Computed values

Mo3 N2 (C2/c), neutral interstitial molybdenum, supercell of 30 atoms, under molybdenum-rich conditions by HSE06 (remark: doubtful: it includes the strain energy of another functional's geometry) => formation energy 5.99 eV
Cu6 Mg1 O8 (Fm-3m), neutral interstitial magnesium, pure-element reservoirs, 30-atom supercell by HSE06 (remark: doubtful: it includes the strain energy of another functional's geometry) => formation energy -1.60 eV
Cd1 Mg3 O7 Zn3 (R3m), neutral magnesium vacancy (site 1 of 3), pure-element reservoirs, 42-atom supercell by r2SCAN => formation energy 8.89 eV
Ca1 Hg1 P2 Sr1 (Cmc21), neutral calcium antisite on the strontium site, pure-element reservoirs, 30-atom supercell by r2SCAN => formation energy 0.27 eV
Ag7 Au3 Sn1 (P3m1), neutral silver antisite on the gold site, pure-element reservoirs, 33-atom supercell by MACE-MPA-0 (machine-learned potential) => formation energy 0.10 eV
Ca1 P1 Pt3 (C2/m), neutral calcium vacancy, pure-element reservoirs, 30-atom supercell by HSE06 (remark: doubtful: it includes the strain energy of another functional's geometry) => formation energy 3.94 eV
C1 N5 Nb4 Ta2 (P-6m2), neutral niobium antisite on the tantalum site, pure-element reservoirs, 48-atom supercell by PBEsol => formation energy 0.05 eV
Ag3 Pt2 Sc3 (P31m), neutral nitrogen interstitial, pure-element reservoirs, 24-atom supercell by PET-OMAD-S (machine-learned potential) => formation energy -0.17 eV
Ba3AlSn2O9 (P-3m1), neutral Ba vacancy (site 1 of 2), 30-atom cell, from the pure elements by PET-OMat-S (machine-learned potential) => formation energy 8.67 eV
Hg3Zn5S8 (Pm), neutral Hg-on-Zn antisite (site 2 of 5), 32-atom cell, from the pure elements by PBEsol => formation energy 1.24 eV
C5 Ti3 Zr2 (R-3m), neutral carbon vacancy (site 3 of 3), pure-element reservoirs, 40-atom supercell by PBEsol => formation energy 0.93 eV
Nb2 Ni3 Rh3 (Pmmm), neutral nickel antisite on the rhodium site (site 1 of 3), pure-element reservoirs, 32-atom supercell by rev-vdW-DF2 (remark: doubtful: it includes the strain energy of another functional's geometry) => formation energy 0.33 eV
Sn4GeSi7 (Cm), neutral Si vacancy (site 2 of 7), 36-atom cell, from the pure elements by HSE06 (remark: doubtful: it includes the strain energy of another functional's geometry) => formation energy 1.59 eV
Li14 N6 O3 P2 (P-3), neutral lithium vacancy (9-fold site), pure-element reservoirs, 25-atom supercell by r2SCAN+rVV10 (remark: doubtful: it includes the strain energy of another functional's geometry) => formation energy 2.33 eV
In3 Mg3 Pd1 Rh2 (P-62m), neutral magnesium antisite on the indium site, pure-element reservoirs, 27-atom supercell by PBEsol => formation energy 0.08 eV
Ca1 Rb2 Se4 Zn2 (C2/m), neutral calcium vacancy, pure-element reservoirs, 36-atom supercell by r2SCAN => formation energy 6.68 eV
ScInGaN3 (C2), neutral Sc-on-In antisite (site 1 of 2), 36-atom cell, from the pure elements by r2SCAN => formation energy -4.46 eV
Al1 Au1 Nb1 (I4mm), neutral niobium vacancy, pure-element reservoirs, 27-atom supercell by r2SCAN+SOC => formation energy 1.62 eV
Ca2 Se4 Sn1 (Cmmm), neutral interstitial tin, pure-element reservoirs, 28-atom supercell by PBEsol => formation energy -0.85 eV
Rh4 Sb1 Sn3 Sr2 (P-4m2), neutral tin vacancy (4-fold site), pure-element reservoirs, 30-atom supercell by SCAN+rVV10 (remark: doubtful: it includes the strain energy of another functional's geometry) => formation energy 2.10 eV
Rh3 Ti4 (R-3), neutral titanium antisite on the rhodium site, supercell of 28 atoms, under rhodium-rich conditions by PBEsol => formation energy 2.31 eV
Cs2RbK2CuSb2 (R-3m), neutral Cs-on-K antisite, 32-atom cell, from the pure elements by vdW-DF2 (remark: doubtful: it includes the strain energy of another functional's geometry) => formation energy 0.35 eV
C1 N6 Ti7 (C2/m), neutral titanium vacancy (site 3 of 4), pure-element reservoirs, 42-atom supercell by optB86b-vdW (remark: doubtful: it includes the strain energy of another functional's geometry) => formation energy 3.48 eV
FeCoAs4 (P2/m), neutral As vacancy (next to 1 As, 2 Co and 1 Fe), 24-atom cell, from the pure elements by TM (remark: doubtful: it includes the strain energy of another functional's geometry) => formation energy 3.08 eV
In3GaS4 (Pm), neutral In vacancy (site 1 of 3), 32-atom cell, from the pure elements by r2SCAN (remark: doubtful: it includes the strain energy of another functional's geometry) => formation energy 3.88 eV
Bi1 Sb4 Sc5 (Immm), neutral interstitial scandium, pure-element reservoirs, 30-atom supercell by PBEsol => formation energy 2.53 eV
Zn6S3Se2Te (P3m1), neutral Se vacancy (site 2 of 2), 36-atom cell, from the pure elements by BEEF-vdW (remark: doubtful: it includes the strain energy of another functional's geometry) => formation energy 3.11 eV
Al1 Ga6 In1 P8 (P1), neutral gallium vacancy (site 2 of 6), pure-element reservoirs, 32-atom supercell by PBEsol => formation energy 2.74 eV
Ag6 Al1 Ga1 (P4/mmm), neutral oxygen interstitial, pure-element reservoirs, 32-atom supercell by SevenNet-0 (machine-learned potential) => formation energy -1.01 eV
Ca2 Mg1 Pt4 Sn3 (P-4m2), neutral tin antisite on the platinum site (site 2 of 3), pure-element reservoirs, 30-atom supercell by HSE06 (remark: doubtful: it includes the strain energy of another functional's geometry) => formation energy 1.59 eV
Cu9 In2 Ti1 (C2/m), neutral copper antisite on the indium site, pure-element reservoirs, 36-atom supercell by LDA (remark: doubtful: it includes the strain energy of another functional's geometry) => formation energy 0.76 eV
Cd2 Se1 Te1 (Cm), neutral interstitial cadmium, pure-element reservoirs, 32-atom supercell by HSE06 (remark: doubtful: it includes the strain energy of another functional's geometry) => formation energy 2.11 eV